First-principles data

| formula | space group | case | method | result | lab value |
|---|---|---|---|---|---|
| Ir3Te2Se6 | R-3 | - | DFT (r2SCAN) | mass density 9.11 g/cm³; decomposition energy ΔEd (compound minus competing phases) 42 meV atom⁻¹; E_coh 4.04 eV per atom; density of states at the Fermi level 0.38 per eV per atom | - |
| PbFCl-type NdSeF | - | - | DFT (r2SCAN) | mass density 6.88 g/cm³; decomposition energy ΔEd (compound minus competing phases) -10 meV atom⁻¹ | - |
| orthorhombic Ca2PO4Br | Pbcm, orthorhombic | - | DFT (r2SCAN) | mass density 3.58 g/cm³; decomposition energy ΔEd (compound minus competing phases) -6 meV atom⁻¹; E_coh 5.53 eV per atom | - |
| trigonal Be3LaKO5 | P321, trigonal | - | r2SCAN+rVV10 | mass density 3.61 g/cm³; decomposition energy ΔEd (compound minus competing phases) 205 meV atom⁻¹; E_coh 5.88 eV per atom | - |
| monoclinic WAs2 | C2/m, monoclinic | - | r2SCAN+rVV10 | mass density 10.96 g/cm³; E_coh 4.93 eV per atom; density of states at the Fermi level 0.337 per eV per atom | - |
| RhF3 | R-3c | - | DFT (r2SCAN) | mass density 5.67 g/cm³; decomposition energy ΔEd (compound minus competing phases) -268 meV atom⁻¹; E_coh 3.83 eV per atom | - |
| RbKAl2Ge2 | R3m | - | DFT (r2SCAN) | mass density 2.69 g/cm³; decomposition energy ΔEd (compound minus competing phases) 102 meV atom⁻¹; E_coh 2.91 eV per atom | - |
| TlBi2CuSe4 | R3m | - | r2SCAN+rVV10 | mass density 7.73 g/cm³; decomposition energy ΔEd (compound minus competing phases) 24 meV atom⁻¹; E_coh 3.19 eV per atom | - |
| tetragonal Ga2Pd2Ba | I4/mmm, tetragonal | - | DFT-PBEsol | mass density 7.71 g/cm³; density of states at the Fermi level 0.54 per eV per atom | - |
| orthorhombic Cu2Ni2ThLa | Imm2, orthorhombic | - | DFT (r2SCAN) | mass density 8.84 g/cm³; decomposition energy ΔEd (compound minus competing phases) 50 meV atom⁻¹; E_coh 4.74 eV per atom; density of states at the Fermi level 0.72 per eV per atom | - |
| trigonal Ac2AsBr2 | P-3m1, trigonal | - | vdW-DF3-opt2 | mass density 6.57 g/cm³; decomposition energy ΔEd (compound minus competing phases) 10 meV atom⁻¹; density of states at the Fermi level 0.33 per eV per atom | - |
| orthorhombic CdCu2O4 | Fddd, orthorhombic | - | DFT (r2SCAN) | mass density 5.81 g/cm³; decomposition energy ΔEd (compound minus competing phases) 103 meV atom⁻¹; E_coh 3.66 eV per atom | - |
| orthorhombic Zn3AsI3 | Cmc21, orthorhombic | - | DFT (r2SCAN) | mass density 4.96 g/cm³; decomposition energy ΔEd (compound minus competing phases) 6 meV atom⁻¹; E_coh 2.12 eV per atom | - |
| akimotoite (MgSiO3) | R-3 | - | DFT (r2SCAN) | mass density 3.81 g/cm³; decomposition energy ΔEd (compound minus competing phases) 109 meV atom⁻¹; E_coh 5.94 eV per atom | density 3.8 g/cm³ (ilmenite, 298 K) |
| rhombohedral Nb2CuNaS4 | R-3m, rhombohedral | - | DFT (r2SCAN) | mass density 4.63 g/cm³; E_coh 4.88 eV per atom | - |
| InNbS2 | P-6m2 | - | DFT (r2SCAN) | mass density 5.41 g/cm³; decomposition energy ΔEd (compound minus competing phases) -25 meV atom⁻¹; E_coh 4.73 eV per atom; density of states at the Fermi level 0.38 per eV per atom | - |
| orthorhombic InY3O6 | Pcca, orthorhombic | no spin | DFT (r2SCAN) | mass density 5.47 g/cm³; E_coh 6.52 eV per atom | - |
| Ti2Hg2O | P-3m1 | - | DFT (r2SCAN) | mass density 10.78 g/cm³; E_coh 3.72 eV per atom; density of states at the Fermi level 0.286 per eV per atom | - |
| tetragonal PbTl2Pd9 | P4/mmm, tetragonal | - | DFT (r2SCAN) | mass density 13.06 g/cm³; decomposition energy ΔEd (compound minus competing phases) 26 meV atom⁻¹; E_coh 3.90 eV per atom; density of states at the Fermi level 0.74 per eV per atom | - |
| hexagonal AlNaS2 | P63mc, hexagonal | - | r2SCAN+rVV10 | mass density 2.23 g/cm³; decomposition energy ΔEd (compound minus competing phases) 259 meV atom⁻¹; E_coh 3.91 eV per atom | - |
| orthorhombic IrMgP | Pnma, orthorhombic | - | DFT (r2SCAN) | mass density 9.26 g/cm³; decomposition energy ΔEd (compound minus competing phases) 22 meV atom⁻¹; E_coh 4.77 eV per atom; density of states at the Fermi level 0.25 per eV per atom | - |
| tetragonal Rh2CaGe2 | I4/mmm, tetragonal | - | DFT (r2SCAN) | mass density 7.27 g/cm³; decomposition energy ΔEd (compound minus competing phases) -109 meV atom⁻¹; E_coh 5.01 eV per atom; density of states at the Fermi level 0.27 per eV per atom | - |
| ZnHfS3 | Pnma | - | DFT (r2SCAN) | mass density 4.97 g/cm³; decomposition energy ΔEd (compound minus competing phases) 77 meV atom⁻¹; E_coh 4.74 eV per atom | - |
| alpha-Li2O | - | - | DFT (r2SCAN) | mass density 2.08 g/cm³; decomposition energy ΔEd (compound minus competing phases) -734 meV atom⁻¹; E_coh 3.98 eV per atom | density 2.013 g/cm³ (given as specific gravity), cohesive energy 4.04 eV per atom (cubic, atomization enthalpy at 298 K, thermochemical cycle) |